Simulation summary

## rock salt neptunium nitride, (001) face, 19.2 Å film
LDA results
remark: doubtful: differences from other cells or methods may come from unequal k-meshes, smearings or other settings
largest on-site spin moment: 2.661 μB

## AlWO4 (C2/m), (110) face, 9.7 Å film
r2SCAN+rVV10 results
surface energy σ: 1.86 J/m²

## In2S3 (Fddd), neutral In vacancy (site 1 of 2), 40-atom cell
AM05 results
total spin moment per cell: 2.993 μB
largest on-site spin moment: 0.630 μB

## Ni5Pd (P-3m1)
HSE06 results
net magnetization: 0.75 μB per atom